| formula | system | functional | remark | binding energy (positive if bound) relative to interstitial H 6.9 Å into the amorphous InGaZn4O7 (Fermi level at the CBM of amorphous InGaZn4O7) [eV] |
|---|---|---|---|---|
| near-interfacial V_O defect with one H atom added, a-Al₂O₃ on a-InGaZn₄O₇ | within non-crystalline InGaZn₄O₇, 0.2 Å from interface no. 2 | HSE06 | one site in one model; the passivant doesn't stay bonded at the defect; includes a wider rearrangement of the stack; not checked against measurements | 0.12 |